Calculated properties

Compound	Case	Functional	Remark	Vertical CTL (0 → -1) referenced to the VBM of a-La2O3 [eV]	Reorganization energy in the final charge state, q = 0 → -1 [eV]	Vertical CTL (-1 → 0) referenced to the VBM of a-La2O3 [eV]	Reorganization energy in the final charge state, q = -1 → 0 [eV]	ΔQ (0/-1) [amu^½ Å]
an O vacancy near the interface of amorphous La2O3 on amorphous SiO2	4.9 Å into the amorphous La2O3 from interface 1, at a site bonded to 4 La	HSE06	one site in one model; the glass itself may hold the carrier; includes a wider rearrangement of the stack; the carrier is trapped on other atoms nearby; not converged with the cell's size; this method missed its lab check; includes rebonding	4.82	0.53	3.69	0.60	5.2